DFT results

HSE06@PBE predicts that a sheet of ordered MoS1.5Se0.5 (isotropic in-plane strain of +0.5%) (remark: doubtful) has an electron affinity (EA) of 3.88 eV.